Computed values

compound, case, method, remark, result
amorphous Al0.6La0.4O1.5 on monolayer MoS2, -, r²SCAN, a learned potential made the glass; this method failed its lab check, dielectric layer mass density 4.469 g cm⁻³; ε_inf (insulator) 3.275
Nb₂Se₃(10-1) (P2₁/m)/HfO₂(10-1) (P2₁/c), -, r2SCAN+rVV10 with HSE06 band edges, this method failed a lab check: a barrier's change between two metals on one substrate, Schottky barrier Φ_n 2.43 eV; Schottky barrier Φ_p 3.24 eV
ThNi₂(10-11) (P6/mmm)/Ga₂O₃(01-12) (R-3c), -, r2SCAN+rVV10 with HSE06 band edges, this method failed a lab check: a barrier's change between two metals on one substrate, Schottky barrier Φ_n 0.35 eV; Schottky barrier Φ_p 4.28 eV
film of Al₀.₆Mg₀.₄O₁.₃ on single-layer WS₂, -, r2SCAN with hybrid band edges, a learned potential made the glass; this method failed its lab check, electron barrier height 2.429 eV; hole barrier height 2.337 eV
Pca21 HfO2(210) on P3121 AlPO4(10-10), -, r2SCAN+rVV10, -, work of separation (WoS) 1.50 J m⁻²; minimum distance across the interface d_min 1.70 angstrom; interface dipole Δ -1.18 eV
VN on c-BN(110), -, r2SCAN with HSE06 band edges, this method failed its lab check, Schottky barrier Φ_n 3.20 eV; Schottky barrier Φ_p 2.58 eV
amorphous SiO2/largely crystalline HfO2 with an oxide layer of 75% Ag and 25% C, -, r2SCAN with HSE06's opening, a learned potential made the glass, computed band gap E_g of the slab 3.303 eV
N substituting for Si at the NiSi(100)/Si(111) interface, sheet concentration of 1.3×10¹⁴ atoms/cm², HSE, another sort of site lies lower; the contact is strongly strained; an idealized interface; the same calculation in r2SCAN failed its lab check, "solute energy relative to the main interface site (Si site, third atomic layer on the Si side) 1.24 eV; energy of an interstitial at the interface relative to the main interface site -0.28 eV; energy at the substitutional site in the second Si atomic layer relative to the main interface site 0.00 eV; energy for Si-site substitution in the NiSi interior with respect to the main interfacial site 3.65 eV"
WSe₂(0001) (P6₃/mmc)/CuI(110) (F-43m), -, r2SCAN+rVV10, -, work of separation (WoS) 0.21 J m⁻²; minimum distance across the interface d_min 3.75 angstrom; interface dipole Δ 0.13 eV
Pt(111) on a MnP-structured NiSi(111) substrate, -, r2SCAN+rVV10, this method failed its lab check, interfacial cleavage energy 4.12 J m⁻²; adhesion energy W_ad (capped at twice the metal's surface energy) 4.12 J m⁻²; equilibrium contact angle 16 deg
Ta₅Si₃/AlGaN₂(0001), -, r²SCAN, -, interface energy per unit area 2.23 J m⁻²
F-43m BAs(110) on P3221 SiO2(01-11), -, r2SCAN+rVV10 with HSE06 band edges, -, E_v(BAs) - E_v(SiO₂) 3.61 eV; E_c(BAs) - E_c(SiO₂) -2.50 eV